Simulation summary

pristine rhodium (111) substrate, surface Rh atom (bonded to 9 Rh, and to 2 C of the adsorbate; 0.2 Å above the adsorbate-free surface's top heavy atom; one of 2 alike) beside reacted RuCp2 (split into C5H5Ru (on Rh) and C5H5 (on Rh)), coverage 1.01 × 10¹⁴ cm⁻² by r2SCAN+rVV10 (remark: other products may be lower) -> shortest bond length Rh-Rh 2.61 Å, longest bond length Rh-Rh 2.79 Å, shortest bond length Rh-C (to the adsorbate) 2.17 Å, longest bond length Rh-C (to the adsorbate) 2.19 Å